Computed values

AlN(0001), with NH2 on three in four of the top Al atoms and NH3 on the rest, after adsorbing 4.0 HCl per nm², removal of one surface atom as NH3(g), 1.00 nm² cell
functional: rev-vdW-DF2//r²SCAN+rVV10
remark: not checked against measurements; an upper bound; the polar slab has an unscreened field
energy cost of removal at the easiest site found, with any ligands abstracted from the surface: 0.53 eV

initially bare 4H-SiC(11-20) after adsorption of 7.5 S per nm², removal of one surface atom as Si(g), 1.07 nm² cell
functional: RPBE//r²SCAN+rVV10
remark: not checked against measurements; an upper bound
energy cost of removal at the easiest site found, with any ligands abstracted from the surface: 7.30 eV

NbN(100) from a bare start, with 10.3 N per nm² substituted, each by 3 F, removal of one surface atom as NbF5(g), 0.78 nm² cell
functional: RPBE//r²SCAN+rVV10
remark: not checked against measurements; a rebuilt layer, which a real surface needn't reach; an upper bound; the slab may be too thin
energy cost of removal at the easiest site found, with any ligands abstracted from the surface: 1.68 eV

N-adsorbed InP(110) (θ = 2.7 N/nm², initially adsorbate-free surface), removal of one surface atom as In(g), 1.47 nm² cell
functional: rev-vdW-DF2//r²SCAN+rVV10
remark: not checked against measurements; a rebuilt layer, which a real surface needn't reach; an upper bound
energy cost of removal at the easiest site found, with any ligands abstracted from the surface: 3.83 eV

initially bare hexagonal La2O3(0001) after adsorption of 1.7 HCl per nm², removal of one surface atom as H2O(g), 1.20 nm² cell
functional: HSE06//r²SCAN+rVV10
remark: not checked against measurements; an upper bound
energy cost of removal at the easiest site found, with any ligands abstracted from the surface: 1.32 eV

Cl-covered Au(111) at a coverage of 4.6 Cl atoms/nm², starting from the clean surface, removal of one surface atom as Au(g), 0.87 nm² cell
functional: RPBE//r²SCAN+rVV10
remark: not checked against measurements; an upper bound
energy cost of removal at the easiest site found, with any ligands abstracted from the surface: 2.26 eV

initially bare NiSi(010), in the setting Pnma, whose b is the shortest axis, after adsorbing 14.2 S per nm², removal of one surface atom as SiS(g), 1.13 nm² cell
functional: r²SCAN+rVV10
remark: not checked against measurements; a rebuilt layer, which a real surface needn't reach; an upper bound; the starting surface has a lower form
energy cost of removal at the easiest site found, with any ligands abstracted from the surface: 3.82 eV

CoSi2(111) with Si–Co–Si trilayer termination and 8.2 I atoms nm⁻² adsorbed on the initially clean surface, removal of one surface atom as Co(g), 1.10 nm² cell
functional: RPBE//r²SCAN+rVV10
remark: not checked against measurements; an upper bound
energy cost of removal at the easiest site found, with any ligands abstracted from the surface: 5.81 eV

S-covered Nb(110) at a coverage of 19.6 S atoms/nm², starting from the clean surface, removal of one surface atom as NbS(g), 0.92 nm² cell
functional: RPBE//r²SCAN+rVV10
remark: not checked against measurements; a rebuilt layer, which a real surface needn't reach; an upper bound
energy cost of removal at the easiest site found, with any ligands abstracted from the surface: 3.20 eV

I-covered Ru(10-10) at a coverage of 4.4 I atoms/nm², starting from the clean surface, removal of one surface atom as RuI4(g), 0.92 nm² cell
functional: r²SCAN+rVV10
remark: not checked against measurements; an upper bound; r2SCAN+rVV10's magnetism here may be an artefact
energy cost of removal at the easiest site found, with any ligands abstracted from the surface: 12.45 eV

F-adsorbed Si(111) (θ = 19.5 F/nm², clean starting surface: 2×2 with adatoms and rest atoms), removal of one surface atom as SiF3(g), 1.53 nm² cell
functional: rev-vdW-DF2//r²SCAN+rVV10
remark: not checked against measurements; a rebuilt layer, which a real surface needn't reach; an upper bound
energy cost of removal at the easiest site found, with any ligands abstracted from the surface: 2.96 eV

initially bare Si0.5Ge0.5(100)-p(2×2) with buckled dimers after adsorption of 6.5 O per nm², removal of one surface atom as Si(g), 1.23 nm² cell
functional: RPBE//r²SCAN+rVV10
remark: not checked against measurements; a rebuilt layer, which a real surface needn't reach; an upper bound; one random arrangement of the alloy
energy cost of removal at the easiest site found, with any ligands abstracted from the surface: 5.48 eV

N-covered Mo(211) at a coverage of 12.4 N atoms/nm², starting from the clean surface, removal of one surface atom as Mo(g), 0.97 nm² cell
functional: RPBE//r²SCAN+rVV10
remark: not checked against measurements; a rebuilt layer, which a real surface needn't reach; an upper bound; its electronic state is in doubt; r2SCAN+rVV10's magnetism here may be an artefact
energy cost of removal at the easiest site found, with any ligands abstracted from the surface: 6.59 eV

Cl-adsorbed diamond(100) (θ = 7.9 Cl/nm², clean starting surface: 2×1, symmetric dimers), removal of one surface atom as CCl2(g), 1.01 nm² cell
functional: r²SCAN+rVV10
remark: not checked against measurements; an upper bound; its electronic state is in doubt; r2SCAN+rVV10's magnetism here may be an artefact
energy cost of removal at the easiest site found, with any ligands abstracted from the surface: 8.16 eV

Ge(100)-(2×1) slab, one OH plus one H per dimer, every OH on the same row side, after F substitution of 1.6 OH per square nanometre, removal of one surface atom as GeF(g), 1.28 nm² cell
functional: r²SCAN+rVV10
remark: not checked against measurements; an upper bound
energy cost of removal at the easiest site found, with any ligands abstracted from the surface: 4.93 eV

F/H-terminated GaN(10-10) (F on every top Ga, H on every top N) in which 1.0 N nm⁻² have each been exchanged for 3 F, removal of one surface atom as GaF3(g), 0.99 nm² cell
functional: HSE06//r²SCAN+rVV10
remark: not checked against measurements; a rebuilt layer, which a real surface needn't reach; an upper bound
energy cost of removal at the easiest site found, with any ligands abstracted from the surface: 1.21 eV

clean SrO-terminated tetragonal SrTiO3(001) surface after substitution of 5.0 O nm⁻² by 2 F each, removal of one surface atom as SrF2(g), 1.21 nm² cell
functional: RPBE//r²SCAN+rVV10
remark: not checked against measurements; a rebuilt layer, which a real surface needn't reach; an upper bound
energy cost of removal at the easiest site found, with any ligands abstracted from the surface: 3.48 eV

W(110), with half a layer of O in threefold hollows (2×1), after adsorbing 14.2 F per nm², removal of one surface atom as WOF4(g), 1.13 nm² cell
functional: rev-vdW-DF2//r²SCAN+rVV10
remark: not checked against measurements; a rebuilt layer, which a real surface needn't reach; an upper bound
energy cost of removal at the easiest site found, with any ligands abstracted from the surface: 1.39 eV

initially bare Ir(100), after adsorbing 6.8 Cl per nm², removal of one surface atom as IrCl3(g), 1.18 nm² cell
functional: r²SCAN+rVV10
remark: not checked against measurements; an upper bound
energy cost of removal at the easiest site found, with any ligands abstracted from the surface: 8.11 eV

amorphous Si2N2O with 1.7 NH2/nm², 3.4 OH/nm² and 3.4 NH/nm², after uptake of 5.1 HF/nm², removal of one surface atom as SiF4(g), 1.18 nm² cell
functional: r²SCAN+rVV10
remark: not checked against measurements; a rebuilt layer, which a real surface needn't reach; an upper bound; one patch of a glass that a learned potential made; the starting surface has a lower form
energy cost of removal at the easiest site found, with any ligands abstracted from the surface: 5.16 eV

initially clean, siloxane-terminated α-quartz SiO2(0001) with 2.8 O/nm² replaced by F (2 F per O), removal of one surface atom as SiF4(g), 1.44 nm² cell
functional: RPBE//r²SCAN+rVV10
remark: not checked against measurements; an upper bound
energy cost of removal at the easiest site found, with any ligands abstracted from the surface: 5.11 eV

Cl-adsorbed ZrN(100) (θ = 4.8 Cl/nm², initially adsorbate-free surface), removal of one surface atom as ZrCl4(g), 0.84 nm² cell
functional: r²SCAN+rVV10
remark: not checked against measurements; an upper bound
energy cost of removal at the easiest site found, with any ligands abstracted from the surface: 6.45 eV

O-covered Rh(111) at a coverage of 5.4 O atoms/nm², starting from the clean surface, removal of one surface atom as RhO2(g), 0.75 nm² cell
functional: rev-vdW-DF2//r²SCAN+rVV10
remark: not checked against measurements; an upper bound; its electronic state is in doubt; r2SCAN+rVV10's magnetism here may be an artefact
energy cost of removal at the easiest site found, with any ligands abstracted from the surface: 6.75 eV

Br-covered Pd(111) at a coverage of 1.3 Br atoms/nm², starting from the clean surface, removal of one surface atom as Pd(g), 0.79 nm² cell
functional: rev-vdW-DF2//r²SCAN+rVV10
remark: not checked against measurements; an upper bound; its electronic state is in doubt; r2SCAN+rVV10's magnetism here may be an artefact
energy cost of removal at the easiest site found, with any ligands abstracted from the surface: 4.89 eV

N-covered Al(100) at a coverage of 3.1 N atoms/nm², starting from the clean surface, removal of one surface atom as Al(g), 1.27 nm² cell
functional: r²SCAN+rVV10
remark: not checked against measurements; a rebuilt layer, which a real surface needn't reach; an upper bound
energy cost of removal at the easiest site found, with any ligands abstracted from the surface: 4.38 eV

hydroxylated monoclinic ZrO2(001) with 7.5×10¹⁴ bridging OH/cm², after adsorbing 5.6×10¹⁴ HF/cm², removal of one surface atom as ZrF4(g), 1.07 nm² cell
functional: r²SCAN+rVV10
remark: not checked against measurements; a lower structure may exist; a rebuilt layer, which a real surface needn't reach; an upper bound
energy cost of removal at the easiest site found, with any ligands abstracted from the surface: 6.98 eV

initially bare cubic TaN(100), after replacing 2.6 N per nm² by 2 O each, removal of one surface atom as TaO2(g), 0.77 nm² cell
functional: r²SCAN+rVV10
remark: not checked against measurements; a rebuilt layer, which a real surface needn't reach; an upper bound; r2SCAN+rVV10's magnetism here may be an artefact; the starting surface has a lower form
energy cost of removal at the easiest site found, with any ligands abstracted from the surface: 9.57 eV

initially clean m-HfO2(-111) with an adsorbed HCl density of 5.3 × 10¹⁴ cm⁻², removal of one surface atom as H2O(g), 1.31 nm² cell
functional: r²SCAN+rVV10
remark: not checked against measurements; a rebuilt layer, which a real surface needn't reach; an upper bound
energy cost of removal at the easiest site found, with any ligands abstracted from the surface: 1.48 eV

F-adsorbed GaAs(110) (θ = 4.4 F/nm², initially adsorbate-free surface), removal of one surface atom as GaF3(g), 1.35 nm² cell
functional: RPBE//r²SCAN+rVV10
remark: not checked against measurements; a rebuilt layer, which a real surface needn't reach; an upper bound
energy cost of removal at the easiest site found, with any ligands abstracted from the surface: 2.35 eV

Br-covered Ag(111) at a coverage of 3.5 Br atoms/nm², starting from the clean surface, removal of one surface atom as Ag(g), 0.86 nm² cell
functional: r²SCAN+rVV10
remark: not checked against measurements; an upper bound
energy cost of removal at the easiest site found, with any ligands abstracted from the surface: 3.53 eV

hydroxylated MgO(111) surface (13.1 bridging OH per nm²) after adsorption of 8.7 HCl per nm², removal of one surface atom as MgCl2(g), 0.92 nm² cell
functional: RPBE//r²SCAN+rVV10
remark: not checked against measurements; a rebuilt layer, which a real surface needn't reach; an upper bound
energy cost of removal at the easiest site found, with any ligands abstracted from the surface: 1.20 eV

initially bare In0.5Ga0.5As(110), after adsorbing 4.1 Cl per nm², removal of one surface atom as InCl(g), 1.46 nm² cell
functional: rev-vdW-DF2//r²SCAN+rVV10
remark: not checked against measurements; a rebuilt layer, which a real surface needn't reach; an upper bound; the alloy is an ordered stand-in
energy cost of removal at the easiest site found, with any ligands abstracted from the surface: 2.07 eV